Lu₂BeO₄ (Pnma) by Boltzmann equation in the hybrid HSE06 → relative coherence contribution to the lattice thermal conductivity at room temperature (BTE, HSE06) 18.95 %, mean phonon Γ/ω (HSE06, 300 K) 6.8 %, average κL at room temperature (HSE06, BTE) 2.55 W/(m K)
ZnAlAsSe (R3m) by Boltzmann equation in the hybrid HSE06 → relative coherence contribution to the lattice thermal conductivity at room temperature (BTE, HSE06) 0.00 %, κL,max/κL,min at room temperature (HSE06, BTE) 1.18, smallest principal value of the HSE06 BTE lattice thermal conductivity tensor at room temperature 16.09 W/(m K), phonon ⟨Γ/ω⟩ at room temperature (HSE06, BTE) 0.70 %, average κL at room temperature (HSE06, BTE) 18.01 W/(m K), isotropically averaged κph for 20 nm grains at room temperature at the HSE06 level 4.35 W/(m K)
K2NiF4-type calcium orthosilicate (I4/mmm) by Boltzmann equation in the hybrid HSE06 → relative coherence contribution to the lattice thermal conductivity at room temperature (BTE, HSE06) 3.07 %, κL,max/κL,min at room temperature (HSE06, BTE) 1.37, smallest principal value of the HSE06 BTE lattice thermal conductivity tensor at room temperature 12.28 W/(m K), mean phonon Γ/ω (HSE06, 300 K) 1.7 %, average κL at room temperature (HSE06, BTE) 15.33 W/(m K)
wolframite-type manganese(II) molybdate by Boltzmann equation in the hybrid HSE06 → relative coherence contribution to the lattice thermal conductivity at room temperature (BTE, HSE06) 13.19 %, phonon ⟨Γ/ω⟩ at room temperature (HSE06, BTE) 3.41 %
double perovskite Gd₂ZnTiO₆ by Boltzmann equation in the hybrid HSE06 → relative coherence contribution to the lattice thermal conductivity at room temperature (BTE, HSE06) 15.23 %, phonon ⟨Γ/ω⟩ at room temperature (HSE06, BTE) 3.74 %
Ca3MnO4 (C2/m) by Boltzmann equation in the hybrid HSE06 → relative coherence contribution to the lattice thermal conductivity at room temperature (BTE, HSE06) 13.00 %, phonon ⟨Γ/ω⟩ at room temperature (HSE06, BTE) 5.50 %
La₂MgGeO₆ (R3̄) by Boltzmann equation in the hybrid HSE06 → relative coherence contribution to the lattice thermal conductivity at room temperature (BTE, HSE06) 16.46 %, κL,max/κL,min at room temperature (HSE06, BTE) 1.38, HSE06 lattice thermal conductivity along the least conductive direction at room temperature 2.16 W/(m K), phonon ⟨Γ/ω⟩ at room temperature (HSE06, BTE) 3.37 %, average κL at room temperature (HSE06, BTE) 2.44 W/(m K)
Ho₂O₂Se (P3̄m1) by Boltzmann equation in the hybrid HSE06 → relative coherence contribution to the lattice thermal conductivity at room temperature (BTE, HSE06) 0.70 %, κL,max/κL,min at room temperature (HSE06, BTE) 1.68, smallest principal value of the HSE06 BTE lattice thermal conductivity tensor at room temperature 9.93 W/(m K), phonon ⟨Γ/ω⟩ at room temperature (HSE06, BTE) 1.06 %, average lattice thermal conductivity at room temperature (HSE06) 14.4 W/(m K)
Rb2SiS3 (C2/m) by Boltzmann equation in the hybrid HSE06 → relative coherence contribution to the lattice thermal conductivity at room temperature (BTE, HSE06) 28.17 %, κL,max/κL,min at room temperature (HSE06, BTE) 1.27, HSE06 lattice thermal conductivity along the least conductive direction at room temperature 0.419 W/(m K), phonon ⟨Γ/ω⟩ at room temperature (HSE06, BTE) 7.47 %, average κL at room temperature (HSE06, BTE) 0.49 W/(m K)
lithium dititanate (Ccc2) by Boltzmann equation in the hybrid HSE06 → relative coherence contribution to the lattice thermal conductivity at room temperature (BTE, HSE06) 9.08 %, κL,max/κL,min at room temperature (HSE06, BTE) 1.41, HSE06 lattice thermal conductivity along the least conductive direction at room temperature 4.59 W/(m K), phonon ⟨Γ/ω⟩ at room temperature (HSE06, BTE) 2.26 %, average κL at room temperature (HSE06, BTE) 5.63 W/(m K)
SrLaMgRuO6 (Pc) by Boltzmann equation in the hybrid HSE06 → relative coherence contribution to the lattice thermal conductivity at room temperature (BTE, HSE06) 12.55 %, phonon ⟨Γ/ω⟩ at room temperature (HSE06, BTE) 2.66 %
Gd₃AlO₆ (Cmc2₁) by Boltzmann equation in the hybrid HSE06 → relative coherence contribution to the lattice thermal conductivity at room temperature (BTE, HSE06) 9.32 %, phonon ⟨Γ/ω⟩ at room temperature (HSE06, BTE) 2.16 %
V₂Si₂O₇ (P1̄) by Boltzmann equation in the hybrid HSE06 → relative coherence contribution to the lattice thermal conductivity at room temperature (BTE, HSE06) 7.07 %, phonon ⟨Γ/ω⟩ at room temperature (HSE06, BTE) 2.53 %
calcite-type vanadium(III) borate by Boltzmann equation in the hybrid HSE06 → relative coherence contribution to the lattice thermal conductivity at room temperature (BTE, HSE06) 0.83 %, phonon ⟨Γ/ω⟩ at room temperature (HSE06, BTE) 0.57 %
ScInO₃ (R3̄) by Boltzmann equation in the hybrid HSE06 → relative coherence contribution to the lattice thermal conductivity at room temperature (BTE, HSE06) 3.19 %, κL,max/κL,min at room temperature (HSE06, BTE) 1.03, HSE06 lattice thermal conductivity along the least conductive direction at room temperature 10.7 W/(m K), phonon ⟨Γ/ω⟩ at room temperature (HSE06, BTE) 1.80 %, average κL at room temperature (HSE06, BTE) 10.96 W/(m K)
CsPt₄O₈ (C2/m) by Boltzmann equation in the hybrid HSE06 → relative coherence contribution to the lattice thermal conductivity at room temperature (BTE, HSE06) 1.87 %, phonon ⟨Γ/ω⟩ at room temperature (HSE06, BTE) 0.73 %
CuAl₃As₂Se₂ (P4̄m2) by Boltzmann equation in the hybrid HSE06 → relative coherence contribution to the lattice thermal conductivity at room temperature (BTE, HSE06) 0.86 %, κL,max/κL,min at room temperature (HSE06, BTE) 2.21, smallest principal value of the HSE06 BTE lattice thermal conductivity tensor at room temperature 5.21 W/(m K), phonon ⟨Γ/ω⟩ at room temperature (HSE06, BTE) 1.16 %, average κL at room temperature (HSE06, BTE) 9.42 W/(m K), isotropically averaged κph for 20 nm grains at room temperature at the HSE06 level 2.64 W/(m K)
AgIn₂SbTe₂ (I4̄m2) by Boltzmann equation in the hybrid HSE06 → relative coherence contribution to the lattice thermal conductivity at room temperature (BTE, HSE06) 2.14 %, κL,max/κL,min at room temperature (HSE06, BTE) 1.64, smallest principal value of the HSE06 BTE lattice thermal conductivity tensor at room temperature 2.16 W/(m K), phonon ⟨Γ/ω⟩ at room temperature (HSE06, BTE) 2.99 %, average lattice thermal conductivity at room temperature (HSE06) 3.1 W/(m K)
rock-salt burnt lime by Boltzmann equation in the hybrid HSE06 → relative coherence contribution to the lattice thermal conductivity at room temperature (BTE, HSE06) 0.61 %, κL,max/κL,min at room temperature (HSE06, BTE) 1.00, HSE06 lattice thermal conductivity along the least conductive direction at room temperature 25.5 W/(m K), phonon ⟨Γ/ω⟩ at room temperature (HSE06, BTE) 1.63 %, average κL at room temperature (HSE06, BTE) 25.48 W/(m K) [measured: thermal conductivity = 13.9 W/(m K) (ceramic, pore-free)]
ordered BeSe₀.₅S₀.₅ (P4̄m2) by Boltzmann equation in the hybrid HSE06 → relative coherence contribution to the lattice thermal conductivity at room temperature (BTE, HSE06) 0.00 %, κL,max/κL,min at room temperature (HSE06, BTE) 1.39, smallest principal value of the HSE06 BTE lattice thermal conductivity tensor at room temperature 66.74 W/(m K), phonon ⟨Γ/ω⟩ at room temperature (HSE06, BTE) 0.20 %, average lattice thermal conductivity at room temperature (HSE06) 84.2 W/(m K)
Mg4Nb2O9 (P-3c1) by Boltzmann equation in the hybrid HSE06 → relative coherence contribution to the lattice thermal conductivity at room temperature (BTE, HSE06) 9.35 %, κL,max/κL,min at room temperature (HSE06, BTE) 1.07, smallest principal value of the HSE06 BTE lattice thermal conductivity tensor at room temperature 6.95 W/(m K), phonon ⟨Γ/ω⟩ at room temperature (HSE06, BTE) 1.85 %, average κL at room temperature (HSE06, BTE) 7.13 W/(m K), isotropically averaged κph for 20 nm grains at room temperature at the HSE06 level 3.01 W/(m K)
chalcopyrite lithium indium ditelluride by Boltzmann equation in the hybrid HSE06 → relative coherence contribution to the lattice thermal conductivity at room temperature (BTE, HSE06) 1.18 %, κL,max/κL,min at room temperature (HSE06, BTE) 1.42, smallest principal value of the HSE06 BTE lattice thermal conductivity tensor at room temperature 4.95 W/(m K), phonon ⟨Γ/ω⟩ at room temperature (HSE06, BTE) 1.22 %, average lattice thermal conductivity at room temperature (HSE06) 5.64 W/(m K)
Cu₃ZnV₄O₁₄ (P1) by Boltzmann equation in the hybrid HSE06 → relative coherence contribution to the lattice thermal conductivity at room temperature (BTE, HSE06) 33.29 %, phonon ⟨Γ/ω⟩ at room temperature (HSE06, BTE) 3.97 %
ZnAl2O4 spinel (Fd-3m) by Boltzmann equation in the hybrid HSE06 → relative coherence contribution to the lattice thermal conductivity at room temperature (BTE, HSE06) 3.33 %, κL,max/κL,min at room temperature (HSE06, BTE) 1.00, smallest principal value of the HSE06 BTE lattice thermal conductivity tensor at room temperature 29.45 W/(m K), phonon ⟨Γ/ω⟩ at room temperature (HSE06, BTE) 0.82 %, average lattice thermal conductivity at room temperature (HSE06) 29.5 W/(m K) [measured: thermal conductivity = 27.3 W/(m K) (ceramic, 97.0% dense, xenon flash)]